{"formula": "monoclinic HfO2", "sg": "P2_1/c, No. 14", "case": "Mn_{Hf} center, charge -1, spin 2, about C1 symmetry, nucleus: Hf with 7 O at 2.04 to 2.27 Å, 3.3 Å from the atom with the most spin", "xc": "PBEsol on HSE06 geometries", "remark": "hardly checked against measurements for such a metal; the isotropic part lacks core polarization", "Hf-177 isotropic HFCC [MHz]": 3.10, "¹⁷⁷Hf dipolar HFC A_dip (A∥ = A_iso + 2A_dip) [MHz]": 0.22}
{"formula": "initially bare rutile-phase TiO2(110) with O replaced by Cl (2 Cl per O) at an areal density of 1.7 O nm⁻²", "case": "1.15 nm² supercell", "xc": "RPBE//r2SCAN+rVV10", "remark": "a rebuilt layer, which a real surface needn't reach; sensitive to the slab's thickness", "vacuum level shift relative to the unmodified surface, referenced to the electrostatic potential deep in the slab [eV]": 0.76}
{"formula": "monoclinic (P21/c) HfO2 with Dy on 6.25% of the cation sites and compensating vacancies on 1.56% of the O sites", "case": "stress-free, one quasi-random Hf30Dy2O63 cell", "xc": "LDA", "εr^S (static, mean)": 17.1, "smallest principal value of εr^S (static)": 14.4, "middle principal static relative permittivity at fixed strain": 17.7, "ε_max^S (static, largest principal value)": 19.4}
{"formula": "reaction ZrO⁺(g) → Zr(g) + O⁺(g)", "xc": "ωB97M-V//ωB97X-D3(BJ)", "remark": "not checked against measurements; an atom's spin-orbit lowering may be too small", "dissociation energy D_0 [eV]": 14.71}
{"formula": "asymmetric 48.9° grain boundary (1 -4 0)/(-10 -2 7) (Σ51) in fcc Al", "xc": "r2SCAN + Landauer transport", "remark": "this method missed its lab check", "RA product [fΩ m²]": 0.407, "1 − T̄ for electrons incident from the (1 -4 0) grain (T̄ = mean transmission probability) [%]": 38.2, "1 − T̄ for electrons incident from the (-10 -2 7) grain (T̄ = mean transmission probability) [%]": 35.2, "areal Landauer conductance [×10¹⁵ S/m²]": 0.9015}
{"formula": "SiO2 (amorphous, surface OH: 4.1 nm⁻²)", "case": "band of the antisymmetric deformation of CH3 bonded to N (the lower in wavenumber of 2 such; 2 modes per cell) at the reacting site after the step O-H* + O-Hf(NEtMe)3* → (O)2Hf(NEtMe)2* + HNEtMe (earlier: Hf(NEtMe)4 binds at O-H and loses NEtMe as HNEtMe), 1.5 nm² surface cell", "xc": "PBEsol", "remark": "not checked against measurements; one small patch, and a learned potential made the glass; the product may have lower forms", "infrared band strength per cell for out-of-plane polarisation [km/mol]": 7.3}
{"formula": "SiF2 adsorbed on the (110) facet of Mo3Si with Si as the terminating layer", "xc": "detailed balance with unit sticking on r2SCAN+rVV10//rev-vdW-DF2", "remark": "the same calculation in rev-vdW-DF2 missed its lab check on binding energies", "log10(k_des/s⁻¹) at 200 °C": -7.0, "log10(k_des/s⁻¹) at 300 °C": -2.9, "log10(k_des/s⁻¹) at 400 °C": -0.1}
{"formula": "cubic C", "sg": "Fd-3m, No. 227", "case": "B replacing C at the 90° Lomer dislocation, Burgers vector 1/2⟨110⟩, line along ⟨110⟩, glide plane (001), core structure: 5/7 ring, one defect per 10.1 Å of line", "xc": "r2SCAN", "remark": "the crystal between the cell's cores is strongly sheared", "d_min(B–X) in bulk, X = any neighboring atom, charge state -1 [angstrom]": 1.58, "Lowdin charge of B, bulk defect in charge state -1 [e]": -0.03}
{"formula": "aqueous cleavage of the Si-O bond of SiF3-OSO2OH (a cluster model of SiO2 in sulfuric acid) by water (helped by H3PO4)", "case": "extra explicit waters: 3, etchant: 1 M, mechanism: associative", "xc": "LC-ωPBE-D3(BJ)/SMD//B3LYP-D4", "remark": "this method missed its lab check", "ΔG(isolated reactants → Si–O cleavage TS4) at 25 °C [kJ/mol]": -40.8, "ΔG of the product complex vs. separated reactants (25 °C) [kJ/mol]": -54.7}
{"formula": "bixbyite In2O3", "case": "S_{O} center, total magnetization (μB): 0 for q = +6, 1 for q = +5", "xc": "r2SCAN", "remark": "it has rearranged away from the named sites; the same atoms are lower as another defect; one charge is never the lowest (negative U); an unsure charge correction; one vibration describes it poorly; such values missed their lab check", "effective phonon energy ħΩ in charge state +6, along the +6/+5 configuration coordinate [meV]": 69, "effective phonon energy ħΩ in charge state +5, along the +6/+5 configuration coordinate [meV]": 28}
{"formula": "N2H4 adsorbate on Si(111) with a complete Si–H termination layer", "case": "molecularly adsorbed at 0.87 per nm²", "xc": "r2SCAN+rVV10", "shortest nonbonded distance from N of the adsorbed species to H of the substrate surface [angstrom]": 2.61, "largest change in d(N–H) from the free to the adsorbed molecule [angstrom]": 0.003, "maximum adsorption-induced N–N bond length change [angstrom]": -0.003}
{"formula": "substrate-free ZrO2 film 6 cation layers thick, cut parallel to the (-111) plane of the monoclinic P21/c crystal", "case": "adsorbate-free, 2 Y substituted for Zr and 1 O removed per 44 Å² cell, Y one cation layer below the outermost", "xc": "PBEsol on r2SCAN+rVV10 geometries", "remark": "the same calculation in r2SCAN+rVV10 missed its lab check", "dopant segregation energy E_seg referenced to the film's middle layers (negative when segregation is favoured) [eV per Y]": -0.269}
{"formula": "CoSi deposition on CoSi(100) (Co/Si termination) by thermal ALD cycles of CoCl2(tmeda)–SiCl4–H2", "case": "doses: 10 Pa for 2 s then 100 Pa for 10 s then 100 Pa for 10 s, with 5 s purges, tmeda: tetramethylethylenediamine", "xc": "a mean-field microkinetic model on rev-vdW-DF2 (worse than guessing on published processes)", "remark": "this model missed its lab check; growth from the precursor alone may be false; the precursor already loosens a ligand as it lands; the model has no sink for the precursor's carbon, so any that stays limits growth; rests on which adsorbates are assumed to crowd each other; the precursor may go on decomposing, so the real window may end far lower", "minimum ALD-window substrate temperature (50–400 °C scanned) [°C]": 150}
{"formula": "beta-N4Si3", "sg": "P6_3/m, No. 176", "case": "C_{N}-O_{i} pair, charge 0, spin 1/2, on the N site with 3 Si at a mean 1.74 Å, about Cs symmetry, nucleus: C with 1 O at 1.37 Å and 3 Si at 1.85 to 1.89 Å, part of the defect, 1.37 Å from the atom with the most spin", "xc": "r2SCAN on HSE06 geometries", "remark": "in a test radical the isotropic part was over 25% off the all-electron value", "¹³C isotropic hyperfine parameter a_iso [MHz]": -12.4, "b(¹³C) (where A∥ = a + 2b) [MHz]": 14.1}
{"formula": "amorphous In-Ga-Zn-O (In:Ga:Zn = 1:3:6)", "case": "Ga atom (bonded to 5 O; 3.40 Å from the defect) at interstitial H (charge -1; as H on metal; nearest metals Zn at 1.6 Å, Ga at 2.4 Å, Zn at 2.8 Å, Zn at 2.9 Å and Zn at 3.0 Å)", "xc": "r2SCAN", "remark": "not checked against measurements; a learned potential made the glass; usually not the lowest form at this charge; without the cell's charged background, about 0.2 eV higher per unit of positive charge; with the core hole its sign may differ", "Ga 1s binding energy shift in the initial-state approximation, relative to the Ga mean in the pristine film [eV]": 0.36, "initial-state ΔBE(Ga 1s) vs. the same atom without the defect [eV]": 0.09}
{"formula": "single Ag-for-Al substitution 2.2 Å under the mixed Al–Rh termination of RhAl(110)", "xc": "RPBE on rescaled rev-vdW-DF2 geometries", "remark": "the same calculation in rev-vdW-DF2 missed its lab check on pure metals", "Ag_Al defect formation energy with chemical potentials from solid Ag and solid Al [eV]": 2.96, "E_segr from a like site at 4.3 Å depth to this site (negative if exothermic) [eV]": 0.22}
{"formula": "the reaction SiHF* → SiF* + H* on Si-terminated IrSi(011) (axes b < a < c)", "xc": "RPBE//rev-vdW-DF2", "remark": "not checked against measurements", "ΔE_rxn (species adsorbed separately) [eV]": -0.01}
{"formula": "nitrogen incorporated in place of oxygen in an amorphous In-Ga-O network (In-to-Ga ratio of 1 to 1)", "case": "mean value over the sites", "xc": "r2SCAN", "remark": "a learned potential made the glass; not checked against measurements, and a related check on crystals missed; a single hole may be bound too weakly", "(0/1+) CTL below the CBM [eV]": 0.58, "(1-/0) CTL below the CBM [eV]": 0.59, "(0/1+) CTL above the VBM [eV]": 1.03, "(1-/0) CTL above the VBM [eV]": 1.02}
{"formula": "trigonal Te", "sg": "P3_121, No. 152", "case": "C_{i} center", "xc": "r2SCAN+rVV10 with HSE06 band edges", "remark": "an unsure finite-size correction; a lower state may be missing; a charge may not be stable; this method missed its lab check on levels", "ZPL energy for electron capture by the +1 charge state [eV]": 0.36, "E_rel (e⁻ capture at q = +1) [eV]": 0.14, "average vibrational quantum for electron capture by a centre of charge +1 [meV]": 16, "lower-bound estimate of the Huang–Rhys parameter S for electron trapping in charge state +1": 8.5, "classical ΔEb for nonradiative electron capture at charge +1 [eV]": 0.09, "photoluminescence linewidth at 300 K for recombination of a conduction-band electron with the defect in charge state +1 [eV]": 0.20}
{"formula": "gaseous PH(SiH3)", "case": "name: hydrido(silyl)phosphorus", "xc": "B2GP-PLYP-D3(BJ)//ωB97X-D3(BJ)", "remark": "not checked against measurements", "vertical IP [eV]": 9.39, "ionization energy (adiabatic, cation rearranged) [eV]": 7.66, "vertical electron affinity [eV]": 1.58, "electron affinity (adiabatic) [eV]": 1.74, "vertical electron detachment energy of the anion [eV]": 1.89}
{"formula": "the gas-phase dissociative electron attachment e⁻ + IF → I + F⁻", "xc": "ωB97M-V//ωB97X-D3(BJ)", "remark": "not checked against measurements", "reaction threshold energy from thermochemistry at 0 K [eV]": -0.68}
{"formula": "Sn_4 on clean β-Mo2N(001)", "case": "most stable cluster geometry obtained, surface reaction not included", "xc": "PBEsol", "remark": "the same calculation in r2SCAN+rVV10 missed its lab check", "island binding energy per atom with respect to well-separated adatoms (> 0 if bound) [eV]": -0.13, "dissociation energy for loss of one atom as an isolated adatom [eV]": -0.02, "energy cost of dividing into two surface-bound clusters with 2 and 2 atoms [eV]": 0.79}
{"formula": "zinc blende GaP", "sg": "F-43m, No. 216", "case": "V_{Ga}-V_{P} pair, charge -1, spin 1/2, about Cs symmetry, nucleus: Ga with 3 P at 2.31 to 2.32 Å, 4.21 Å from the atom with the most spin", "xc": "r2SCAN on HSE06 geometries", "remark": "this charge is never the stable one; the isotropic part lacks core polarization; in a test radical the isotropic part was over 25% off the all-electron value", "A_iso(⁶⁹Ga) [MHz]": 61.0, "⁶⁹Ga anisotropic hyperfine parameter b (A∥ = a + 2b) [MHz]": 26.6}
{"formula": "the reaction RhCl(CO)2* → Rh(CO)2* + Cl* on Rh(111) precovered with 6.0 O per nm²", "case": "1.01 nm² cell", "xc": "harmonic transition-state theory on rev-vdW-DF2", "remark": "this method missed its lab check on clean surfaces' barriers; the barrier may be too high, as the path starts above the reactants' lowest state; the layer rearranges into a higher form than its reference, and a lower one may exist; may be too fast, as any rise to the separated fragments isn't counted", "log10 kf(200 °C) in s⁻¹": 6.1, "log10 kf(300 °C) in s⁻¹": 7.3, "log10 kf(400 °C) in s⁻¹": 8.1, "log10 of the reactive sticking coefficient at 300 °C, neglecting site blocking by the layer": 0.0}